First-principles data

With rev-vdW-DF2, we obtain for the reaction Ni(cyclo[C(CHCH3)CHCHCHCH])(EtCp)* → Ni(EtCp)* + cyclo[C(CHCH3)CHCHCHCH]* on Al-terminated NiAl(100) (remark: this method missed its lab check; a bond is so stretched that an adsorbate may be little more than its pieces) an activation barrier relative to the adsorbed reactant of 0.63 eV.
With PBEsol on r2SCAN geometries, we obtain for the recoil ejection of Cl from the surface of hydroxylated monoclinic HfO2(001), with 7.6 bridging OH per nm², then modified (OH replaced by Cl: 0.9 per nm²) (outermost Cl atom with 2 Cl-Hf bonds to the surface, recoil along the outward surface normal, 1.06 nm² cell, 0 K) (remark: not checked against measurements) an E_removal (neutral Cl to infinite separation, unrelaxed) of 5.50 eV.
With r2SCAN, we obtain for a P vacancy paired with a Cd-on-Ga substitution in GaP (in the q = +2 charge state) an avg. Bader charge (3 P sites, 3.0 Å from defect center) of -0.79 e, an avg. Bader charge (3 Ga sites, 3.5 Å from defect center) of 0.73 e, an avg. Bader charge (3 P sites, 4.1 Å from defect center) of -0.78 e, an avg. Bader charge (3 Ga sites, 4.8 Å from defect center) of 0.80 e and an avg. Bader charge (3 P sites, 5.0 Å from defect center) of -0.79 e.
With r2SCAN+rVV10//rev-vdW-DF2, we obtain for the bond-breaking step CH3CH2I* → CH2CH2I* + H* on oxygen-precovered ruthenium (0001), 9.8 O nm⁻² (1.02 nm² surface supercell) (remark: not checked against measurements) a reaction energy with each species adsorbed separately of 0.62 eV.
Calculations on the band of the symmetric N-C stretch of CH3 bonded to N (the lower in wavenumber of 2 such; one mode per cell) at the reacting site after the step HfCp(NMe2)3 → Hf(C5H5)(NMe2)2* + NMe2* on bare Si(100), with buckled dimers (p(2×2)) (1.2 nm² cell) with r2SCAN+rVV10 (remark: the product may have lower forms) yield a harmonic normal-mode frequency of 914 1/cm and a harmonic frequency ω of the deuterated analog (D for H) of 809 1/cm.
Calculations on the fifth intermediate in the aqueous cleavage of the Si-N bond of Si(NH2)2(OH)-NHSiH3 (a cluster model of silicon nitride) by HF (2 further explicit waters, etchant at 1 mol/L, associative path; at this point: adduct) with B3LYP-D4/C-PCM yield a distance between the central Si and the leaving N of 1.941 Å, a new Si–F bond length of 1.723 Å and an angle between the newly bound group and the leaving group at the reaction center of 87 degrees.
With HSE06, we obtain for H at an interstitial site paired with an Al-on-Mg substitution in MgO (charge +1, spin 1/2, about Cs symmetry, nucleus: Mg with 1 H at 1.84 Å and 6 O at 2.03 to 2.43 Å, 1.84 Å from the atom with the most spin) (remark: this charge is never the stable one) a magnesium-25 quadrupole coupling constant eQV_zz/h of 3.87 MHz, a η_EFG of 0.38, a net spin within the atom's Voronoi cell of 0.002 electrons, a site-projected net spin of p character (PAW sphere) of 0.002 electrons and a Nd↑ − Nd↓ in the atom's PAW sphere of 0.003 electrons.
With r2SCAN+rVV10, we obtain for the etch step (*Ge)GeH2(OH) + HCl(g) → *GeH + GeH2Cl(OH)(g) (HCl breaking the last Ge-Ge back bond) on H-covered Ge(111) with one adatom bound to each topmost Ge (1.25 nm² supercell) an interatomic distance between the newly bonded Ge and H atoms in the product of 1.54 Å.
With ωB97X-D3(BJ), we obtain for gaseous PtHCl2F(CO) (remark: a species has a lower, rearranged form) a magnitude of the dipole moment of 4.61 D.
With CCSD(T)//ωB97X-D3(BJ), we obtain for the gas-phase oxidative addition RhH(CO)3 + N2H4 → RhH(NH2)2(CO)3 (remark: the same calculation in ωB97M-V missed its lab check on transition metals' reaction enthalpies) a ΔH_rxn at 298 K of -21.8 kJ mol⁻¹.
Calculations on the oxidative addition (OA) saddle point of the gas-phase reaction RhCl3 + H2S → RhH(SH)Cl3 (reaction in the triplet state) with ωB97X-D3(BJ) yield a distance between the S and H atoms of the bond being broken of 2.00 Å, a Mayer bond order of the scissile sulfur–hydrogen bond of 0.20, a r_Rh–S (forming bond) of 2.24 Å, a Rh–S Mayer bond order (forming bond) of 0.99, a r_Rh–H (forming bond) of 1.54 Å and a Rh–H Mayer bond order (forming bond) of 0.74.
Calculations on a C atom (bonded to 2 C and F, and to W of the surface; one of 2 alike) of intact adsorbed hexafluorobutadiene on adsorbate-free W(110) (surface concentration Γ = 0.88 nm⁻²) with PBEsol ΔSCF on r2SCAN+rVV10 geometries (remark: its lab check passed, but had no case like this; at best metastable, as a reacted form is lower) yield a C 1s binding energy (referenced to the Fermi level, calibrated to one measured line) of 286.01 eV.